compound  case  method  remark  result
an adlayer of atomic C on Al-terminated D023-ZrAl3(110)  1.47 nm² cell  r2SCAN+rVV10//rev-vdW-DF2  not checked against measurements; the surface itself rearranges; lies above a mixture of thinner and denser layers in rev-vdW-DF2  ΔEf per adsorbate at 4.1 nm^-2 vs. CH4(g) and H2(g), mean 2.38 eV; ΔEf per adsorbate at 6.1 nm^-2 vs. CH4(g) and H2(g), mean 2.13 eV
an adlayer of OH on Al/Ru-terminated RuAl(110)  1.01 nm² cell  r2SCAN+rVV10//rev-vdW-DF2  not checked against measurements; the surface itself rearranges; at best metastable in rev-vdW-DF2; lies above a mixture of thinner and denser layers in rev-vdW-DF2; the slab's lower magnetic state isn't used  ΔEf per adsorbate at 11.8 nm^-2 vs. H2O(g) and H2(g), mean -0.77 eV
surface-bound SiCl on the mixed Si/Ti-terminated (0001) plane of Ti5Si3  1.44 nm² cell  RPBE//rev-vdW-DF2  not checked against measurements; at best metastable in rev-vdW-DF2; lies above a mixture of thinner and denser layers in rev-vdW-DF2; the program warned about an electronic state  average formation energy per adsorbate at a coverage of 6.3 nm⁻², relative to gas-phase SiH4, HCl and H2 -0.76 eV
adsorbed layer of CH3C on Al-terminated NiAl(100)  1.0 nm² cell  r2SCAN+rVV10//rev-vdW-DF2  not checked against measurements; the surface itself rearranges  ΔEf per adsorbate at 9.0 nm^-2 vs. CH4(g) and H2(g), mean 2.44 eV
chemisorbed atomic O adlayer on mixed Al/Cu-terminated θ-CuAl2(101)  1.41 nm² cell  optB88-vdW//rev-vdW-DF2  not checked against measurements; the surface itself rearranges; may be far too high, as forms that rebuild the surface were set aside; the thin slab's top layer has slid  E_form per adsorbate (mean, 13.5 nm⁻², O2(g) reference) -4.48 eV
homoatomic Rh adatoms on the rhodium (100) surface  1.16 nm² cell  rev-vdW-DF2  not checked against measurements; at best metastable in rev-vdW-DF2; lies above a mixture of thinner and denser layers in rev-vdW-DF2  mean energy of formation per adsorbate from Rh(s) at 15.5 per nm² 0.16 eV
atomic hydrogen on η2-CuAl(001) with Al/Cu termination, b < c < a axis convention  1.23 nm² cell  rev-vdW-DF2  not checked against measurements  E_form per adsorbate (mean, 0.8 nm⁻², H2(g) reference) -0.21 eV; E_form per adsorbate (mean, 4.1 nm⁻², H2(g) reference) -0.06 eV; E_form per adsorbate (mean, 6.5 nm⁻², H2(g) reference) -0.02 eV; E_form per adsorbate (mean, 8.1 nm⁻², H2(g) reference) -0.01 eV
adsorbed layer of CH on Al-terminated Ni2Al3(10-11)  1.21 nm² cell  optB88-vdW//rev-vdW-DF2  not checked against measurements  ΔEf per adsorbate at 0.8 nm^-2 vs. CH4(g) and H2(g), mean 0.03 eV; ΔEf per adsorbate at 4.1 nm^-2 vs. CH4(g) and H2(g), mean 0.17 eV; ΔEf per adsorbate at 5.0 nm^-2 vs. CH4(g) and H2(g), mean 0.38 eV; ΔEf per adsorbate at 5.8 nm^-2 vs. CH4(g) and H2(g), mean 0.52 eV; ΔEf per adsorbate at 8.3 nm^-2 vs. CH4(g) and H2(g), mean 0.83 eV
adlayer of dmap on Ni/Si-terminated NiSi(010) (axes b < a < c)  1.16 nm² cell, dmap: 1-dimethylamino-2-propoxide  RPBE//rev-vdW-DF2  not checked against measurements; a wider cell binds a lone adsorbate more strongly  average formation energy per adsorbate at a coverage of 0.9 nm⁻², relative to gas-phase CH4, H2O, NH3 and H2 5.02 eV
layer of adsorbed C5H7O2 on an Ir(100) slab  1.19 nm² cell, acac: acetylacetonate  RPBE//rev-vdW-DF2  not checked against measurements; at best metastable in rev-vdW-DF2; lies above a mixture of thinner and denser layers in rev-vdW-DF2  average formation energy per adsorbate at a coverage of 4.2 nm⁻², relative to gas-phase CH4, H2O and H2 7.35 eV